First-principles data

At the r²SCAN on r²SCAN+rVV10 geometries level, a C atom (bonded to N and 2 C; C-N 1.38 Å, C-C 1.40 Å) of intact adsorbed benzotriazole on dehydrated amorphous SiO2 surface exposing strained silicon atoms and bearing 1.4 free OH groups per square nanometer (surface concentration Γ = 0.69 nm⁻²) (remark: one small patch, and a learned potential made the glass; the surface is metastable, as it has a lower form) shows a Bader charge of C (ground state) of 0.26 e, a Bader charge of C (with the core hole, counting its charge) of -0.80 e and an adsorbate's gain of Bader electrons with the core hole (which overstates the charge transfer) of 0.11. At the DFT-PBEsol level, the band of the rock of CH3 bonded to Si (the 2nd highest in wavenumber of 3 such; one mode per cell) at the reacting site after the step N-H* + SiMe3Cl → N-SiMe2Cl* + CH4 on β-Si3N4(0001) with 6.0 NH2 and 6.0 NH per nm² (1.5 nm² cell) (remark: such values missed their lab check in r2SCAN+rVV10; the product may have lower forms) shows a harmonic wavenumber of 744 cm-1. At the DFT (r2SCAN) level, an O atom (bonded to 2 In and 1 Zn; 3.60 Å from the defect) at an O vacancy (charge 0; the missing O was bonded to 2 In and 2 Zn; nearest metals In at 1.7 Å, Zn at 1.9 Å, In at 2.1 Å, Zn at 2.1 Å and Ga at 3.4 Å) in low-density non-crystalline InGaZnO4 (mass density 5.24 g/cm³) (remark: such values missed their lab check; a learned potential made the glass) shows a quadrupole coupling C_Q of ¹⁷O of 4.82 MHz and a field-gradient asymmetry η of 0.47. At the HSE06 on r²SCAN geometries level, a Ga atom (neighbours O at 1.87, 1.89 and 1.91 Å; nearest metal Zn at 3.18 Å; 1.8 Å from the defect) with the most spin in its sphere at an O vacancy (charge +1; the missing O was bonded to 1 In, 1 Ga and 1 Zn; nearest metals Ga at 1.8 Å, Zn at 2.1 Å, In at 2.4 Å, Zn at 3.3 Å and Zn at 3.8 Å) in amorphous oxide with a metal composition of In:Ga:Zn = 5:1:6 (remark: a learned potential made the glass; it may ionize in a larger cell; this form is never the stable one in HSE06) shows a net s spin on the atom (in its PAW sphere) of 0.125 electrons, a net p spin on the atom (in its PAW sphere) of 0.100 electrons and a net d spin on the atom (in its PAW sphere) of 0.012 electrons. At the hybrid DFT (HSE06) level, monoclinic ZrO2 of space group P21/c doped with Ga (6.25% of cation sites) and Sc (6.25% of cation sites), compensated by vacancies on 3.12% of O sites (zero stress, one Zr28Ga2Sc2O62 special quasirandom structure (SQS)) (remark: not checked against measurements) shows a calculated band gap (counting any defect levels) of 5.15 eV. According to PBEsol + transition-state theory with r²SCAN vibrations, RhSi (rhodium silicide) in Pnma (0.2 at% Si above stoichiometry) (remark: the same calculation in r2SCAN missed its lab check on diffusion in compounds; a lower path may exist) has a Arrhenius activation energy at 300 °C of the net-transport (not tracer) diffusivity of whole formula units (along b) of 2.93 eV, a log10 of the net-transport (not tracer) diffusivity of whole formula units in cm²/s at 100 °C (along b) of -43.7, a log10 of the net-transport (not tracer) diffusivity of whole formula units in cm²/s at 300 °C (along b) of -29.9 and a log10 of the net-transport (not tracer) diffusivity of whole formula units in cm²/s at 400 °C (along b) of -26.1. At the r²SCAN+rVV10 level, a top Ga atom (originally bonded to 3 F and 2 O) carrying 3 OH (the surface has 3 F fewer) on fluorinated (010)-oriented beta-phase Ga2O3, fluorine areal density 11.6×10¹⁴ cm⁻² (surface unit cell of 1.37 nm²) (remark: a state may be metastable; the surface is metastable, as it has a lower form) shows a Bader charge of the Ga atom of 2.01 e, a total Bader charge of the ligands of -1.90 e, an outward displacement of the Ga atom of 0.02 Å, a length of the Ga atom's shortest bond to the surface of 1.85 Å and a number of the Ga atom's remaining bonds to the surface of 2. According to DFT-PBEsol, the band of the rock of CH3 bonded to Si (mixed with the antisymmetric Si-C stretch of CH3 bonded to Si; the 2nd highest in wavenumber of 3 such; 2 modes per cell) at the reacting site after the step Ge-H* + SiMe3(NMe2) → Ge-SiMe3* + HNMe2 on 2×1-reconstructed (100) face of germanium with one hydrogen atom chemisorbed on every dimer atom (1.3 nm² supercell) (remark: not checked against measurements; the product may have lower forms) has an infrared intensity (per cell, field normal to the surface) of 0.6 km/mol. According to r²SCAN ΔSCF on r²SCAN+rVV10 geometries, a Cl atom (bonded to Al) of intact adsorbed AlCl3 on distorted cubic TaN(100) without adsorbates (surface concentration Γ = 0.65 nm⁻²) (remark: its lab check passed, but had no case like this; the thin slab distorts; the surface is metastable, as it has a lower form; the slab is probably too thin, so it may be 0.4 eV off) has a core-level Cl 2p3/2 binding energy (from the Fermi level, calibrated to one measured line) of 200.36 eV. According to transition-state theory on HSE06-D3(BJ)//r²SCAN+rVV10, the etch step (*C)3SiH + NF2(g) → (*C)3Si• + NHF2(g) (NF2• taking H) on 4H-SiC(0001) surface with each topmost Si atom terminated by one H atom (0.98 nm² supercell) (remark: this method missed its lab check on barriers; on the hexagonally stacked one of this polytype's two terraces; semilocal DFT tends to lower or remove radicals' barriers; the products lie above the transition state) has a log10 of the rate of crossing the barrier in s⁻¹ (from the gas at 1 Torr, per free site, 25 °C) of -9.2, a log10 of the rate of crossing the barrier in s⁻¹ (from the gas at 1 Torr, per free site, 250 °C) of -4.1, a log10 of the rate of crossing the barrier in s⁻¹ (from the gas at 1 Torr, per free site, 600 °C) of -1.2 and a log10 of the rate constant of crossing the barrier in s⁻¹ (from the adsorbed state, 25 °C) of -0.6. At the PBE0-D3(BJ)//ωB97X-D3(BJ) level, SH⁻ formation from Y(SH)2 by gas-phase DEA with loss of neutral Y(SH) (remark: not checked against measurements) shows a thermochemical threshold energy at 0 K of 1.59 eV. According to ωB97M-V//r²SCAN+rVV10, the reaction AcOH → OAc* + H* (by O-H scission; AcOH = acetic acid) on amorphous TiO2 with 4.1 OH/nm² (1.46 nm² surface unit cell) (remark: r2SCAN+rVV10 missed its lab check on barriers; one patch of a glass that a learned potential made) has an activation barrier (from the adsorbed state) of 0.27 eV and a transition-state energy (relative to the separated reactants) of -1.01 eV.